Compound	Symmetry	Case	Theory	Remark	Result
ordered Cd0.75Hg0.25S0.25Se0.75	Amm2, orthorhombic	-	r²SCAN	-	harmonic mean of the directional hole effective masses 0.165 m0; G_VRH 15.17 GPa; Young's modulus E in the Hill approximation 41.57 GPa; alloy formation enthalpy from the Amm2 parent compounds Cd4SSe3 and Hg4SSe3 7.042 meV/atom; νH 0.370; longitudinal sound velocity vl (polycrystalline) 3.520 km/s
ordered BeZnTe1.5S0.5	Cm, monoclinic	-	DSH	-	calculated energy gap 2.19 eV
NbRuCo	-	(11-20) thin film, thickness ≈ 8 Å, Al substituted for the outermost Co	optPBE-vdW	-	density of states within about 0.2 eV of the Fermi energy 0.732 states/eV per atom
Zn3Se2Te	I-4m2, tetragonal	(100) slab, 6.1 Å slab	HSE06	-	ionisation energy 5.87 eV
PtNiCu2Al6	P3m1, trigonal	-	r²SCAN+SOC	-	density of states within about 0.4 eV of the Fermi energy 0.186 states/eV per atom
MgZn2SSe2	Cm, monoclinic	-	LDA	-	calculated energy gap 1.57 eV
Sr2AgO2Br	R-3m	Cd substituting for Ag, 1 in 4	r²SCAN	-	total spin magnetic moment of the cell 1 Bohr magnetons; max. atomic spin moment ms 0.163 Bohr magnetons
Cs2NaFeH6	P-3m1, trigonal	(11-20) slab, 12.3 Å slab	HSE06	doubtful: it includes the strain energy of another functional's geometry	surface energy σ -0.28 J m-2
GdPtSi	I4_1md, tetragonal	(110) slab, 7.2 Å slab	SevenNet-0 (machine-learned potential)	-	surface energy σ 1.09 J m-2
SrPd3P	C2/m, monoclinic	substitutional Au impurity at the Pd site (12-fold site), 1 of 18 replaced	r²SCAN+SOC	doubtful: it includes the strain energy of another functional's geometry	substitution energy E_sub 0.36 eV
tantalum disulfide	R-3m, rhombohedral	substitutional Mn impurity at the Ta site, 1 of 8 replaced	HSE06	-	density of states within about 0.4 eV of the Fermi energy 0.338 states/eV per atom; spin polarisation near the Fermi level 9.48 %; max. atomic spin moment ms 4.226 Bohr magnetons
Y2Cu6Al	P-3m1, trigonal	(10-10) slab, 13.9 Å slab	BLYP	-	work function Φ 2.32 eV